When B1 Pt2 (space group Fm3̄m) is calculated with r2SCAN, the Pt 5d partial density of states at the Fermi level per eV per Pt atom is 0.23 and the B 2p partial density of states at the Fermi level per eV per B atom is 0.13.

We ran r2SCAN on Ge1 Hf1 La1 (space group I4/mmm) and found that its ρλ figure of merit along the worst transport axis is 71.0 ×10⁻¹⁶ Ω m² and its spin polarisation of the current is 35 %.

When Gd1 Hg1 (space group Pm3̄m) is calculated with r2SCAN, the saturation magnetic polarisation Js is 1.75 T and the spin polarisation at the Fermi level is 17 %.

We ran r2SCAN on ZrTi2AuN (space group P4/mmm) and found that its Zr 4d partial density of states at the Fermi level per eV per Zr atom is 0.48, its Ti 3d partial density of states at the Fermi level per eV per Ti atom is 0.78, its Au 5d partial density of states at the Fermi level per eV per Au atom is 0.12 and its N 2p partial density of states at the Fermi level per eV per N atom is 0.033.

When ScInCrF6 (space group C2) is calculated with r2SCAN+U, the effective mass of holes in a direction inclined at 5° to [101̄] is 23 m₀ and the mh* (∥ b) is 35 m₀.

When Au1 Nb1 Rh1 Zn1 (space group P4mm) is calculated with r2SCAN, the imaginary part of the dielectric constant due to interband transitions at 3 eV is 14 and the imaginary part of the dielectric constant due to interband transitions at 5 eV is 9.1.

When ordered Sn₀.₅Ge₀.₅F₃ (space group Fm3̄m) is calculated with HSE06, the calculated Eg^dir is 5.46 eV, the calculated band gap in the presence of spin-orbit coupling is 4.90 eV and the calculated minimum direct band gap with spin-orbit coupling is 5.43 eV.

We ran r2SCAN on Ag1 Au2 In1 (space group Fm3̄m) and found that its n(In 5p) per atom summed over filled states is 2.5 and its normalized first moment of the occupied In 5p projected density of states about EF is -3.88 eV.

We ran HSE06 on K2 O4 Rb2 Rh1 (space group C2/m) and found that its calculated bandgap is 2.6 eV.

We ran r2SCAN on Co1 Rh1 Ru1 V1 (space group Pmmm) and found that its plasma frequency is 4.80 eV, its root mean square (RMS) electron velocity on the Fermi surface is 3.86 ×10⁵ m/s, its ρλ is 8.95 ×10⁻¹⁶ Ω m², its min. plasma freq. is 3.66 eV, its highest plasma frequency ωp in any direction is 5.55 eV and its resistivity scaling figure of merit ρλ for the best axis is 6.82 ×10⁻¹⁶ Ω m².

We ran r2SCAN+rVV10 on LiI (lithium iodide) (space group P6₃/mmc) and found that its Bader partial charge averaged over Li sites is 0.91 e and its Bader partial charge averaged over I sites is -0.91 e.

When Au2 Ba5 O1 Pt1 (space group Cmc2₁) is calculated with r2SCAN, the n(O 2p) per atom summed over filled states is 5.2 and the normalized first moment of the occupied O 2p projected density of states about EF is -3.60 eV.

We ran r2SCAN on In3 Pt1 Rh2 Y3 (space group P6̄2m) and found that its shortest Pt–In distance is 2.77 Å, its shortest Rh–In distance is 2.82 Å and its shortest Y–Rh distance is 3.01 Å.

When Au1 Ge1 Pd6 (space group P4/mmm) is calculated with r2SCAN, the n(Pd 4d) per atom summed over filled states is 9.3, the normalized first moment of the occupied Pd 4d projected density of states about EF is -2.59 eV, the n(Au 5d) per atom summed over filled states is 9.7, the normalized first moment of the occupied Au 5d projected density of states about EF is -4.12 eV, the n(Ge 4s) per atom summed over filled states is 1.5 and the normalized first moment of the occupied Ge 4s projected density of states about EF is -9.07 eV.

When C₁₆H₂₄Cl₄CuN₂ (space group C2) is calculated with r2SCAN+rVV10 shifted to the HSE06 gap, the static refractive index n(0) is 1.68, the optical dielectric constant is 2.81, the n at 589 nm is 1.71, the static electronic birefringence is 0.064, the birefringence at a wavelength of 589 nm is 0.070 and the Abbe's number is 28.

When Ag1 In3 Sr4 (space group P4/mmm) is calculated with r2SCAN, the Vzz at the Ag nucleus is -1.41 ×10²¹ V/m² and the asymmetry parameter of the electric field gradient at Ag is 0.00.

We ran r2SCAN on Al2 Cu9 Y3 (space group Immm) and found that its dNN(Cu–Cu) is 2.44 Å, its shortest Cu–Al distance is 2.51 Å and its shortest Y–Cu distance is 2.89 Å.

We ran r2SCAN on Ni1 Sn2 (space group Cmce) and found that its volume-normalised absorption cross-section of a small spherical particle in water over 400–700 nm is 10 μm²/μm³ and its volume-normalised absorption cross-section of a small spherical particle in water over 700–1350 nm is 4.3 μm²/μm³.

When Li5 Pt2 Si1 (space group P4̄m2) is calculated with r2SCAN, the Vzz at the Si nucleus is 0.58 ×10²¹ V/m² and the asymmetry parameter of the electric field gradient at Si is 0.00.

We ran r2SCAN shifted to the HSE06 gap on Ba1 Hf1 O6 Sn1 Sr1 (space group F4̄3m) and found that its static refractive index n(0) is 1.95, its optical dielectric constant is 3.81, its n at 589 nm is 1.98, its Abbe's number is 45, its lowest photon energy with direct absorption coefficient α_dir ≥ 1 μm⁻¹ is 6.31 eV and its calculated E_onset − Eg is 0.49 eV.

We ran r2SCAN on Cu3 Ni12 V1 (space group P4/mmm) and found that its vanadium site moment is -0.21 Bohr magnetons.

We ran r2SCAN on F8 Ge1 H2 K1 (space group P1̄) and found that its saturation magnetic polarisation Js is 0.073 T.

When Al1 Ga1 Mg4 Ni2 (space group P6̄m2) is calculated with r2SCAN, the real permittivity ε′ at 633 nm is -3.7 and the imaginary part of the dielectric function at 633 nm is 20.

When BaYAg10 (space group Pmmm) is calculated with r2SCAN, the bare conduction-electron plasma energy Ep is 4.63 eV, the lowest principal unscreened plasma frequency is 3.46 eV, the lowest bulk plasmon energy is 7.53 eV, the −ε′/ε″ (633 nm) is 1.5, the total solar absorptance of an opaque surface is 27 % and the T_lum (film thickness 10 nm) is 49 %.